Calculated properties

## bare Co(0001), surface Co atom (bonded to H and 9 Co; 0.1 Å above the adsorbate-free surface's top heavy atom) beside intact adsorbed SiH(NMe2)3, coverage 1.19 per nm²
r2SCAN ΔSCF on r2SCAN+rVV10 geometries results
remark: its lab check passed, but had no case like this; its calibration, in a metal, may not carry over; at best metastable, as a reacted form is lower; about the mean of a spin-split line
core-level Co 2p3/2 binding energy (from the Fermi level, calibrated to one measured line): 778.30 eV

## adsorbate-free β-Si$_3$N$_4$(0001), Co atom (bonded to 7 C, and to Si of the surface) of intact adsorbed CoCp(CO)2, surface coverage 0.67 nm⁻²
PBEsol ΔSCF on r2SCAN+rVV10 geometries results
remark: its lab check passed, but had no case like this; the surface is metastable, as it has a lower form; its calibration, in a metal, may not carry over; less sure for a transition metal in a compound
core-level Co 2p3/2 binding energy (from the vacuum level of the adsorbate-free surface, calibrated to one measured line): 785.80 eV

## pristine Cu(111), Co atom (in C11H10Co2O5; bonded to 5 C, and to Cu of the surface) of the adsorbed product of the step CCTBA → CO* + C11H10Co2O5* (CCTBA dissociates at its Co-C bond), surface coverage 1.14 nm⁻²
r2SCAN ΔSCF on r2SCAN+rVV10 geometries results
remark: its lab check passed, but had no case like this; its calibration, in a metal, may not carry over; the product may have lower forms; less sure for a transition metal in a compound
core-level Co 2p3/2 binding energy (from the Fermi level, calibrated to one measured line): 779.52 eV

## pristine CoSi$_2$(111) terminated by a complete Si–Co–Si triple layer, surface Co atom (bonded to 7 Si, and to Cl and Mo of the adsorbate; 0.4 Å below the adsorbate-free surface's top heavy atom) beside reacted MoOCl4 (split into Cl2MoO (on Co and Si), Cl (on Si) and Cl (on Co and Si)), surface coverage 0.91 nm⁻²
r2SCAN ΔSCF on r2SCAN+rVV10 geometries results
remark: its lab check passed, but had no case like this; its calibration, in a metal, may not carry over; other products may be lower
core-level Co 2p3/2 binding energy (from the Fermi level, calibrated to one measured line): 778.45 eV

## pristine Mo(110), Co atom (in C11H10Co2O5; bonded to 4 C and Co, and to Mo of the surface) of the adsorbed product of the step CCTBA → CO* + C11H10Co2O5* (CCTBA dissociates at its Co-C bond), surface coverage 0.89 nm⁻²
RPBE ΔSCF on r2SCAN+rVV10 geometries results
remark: its lab check passed, but had no case like this; its calibration, in a metal, may not carry over; the product may have lower forms; less sure for a transition metal in a compound
core-level Co 2p3/2 binding energy (from the Fermi level, calibrated to one measured line): 779.28 eV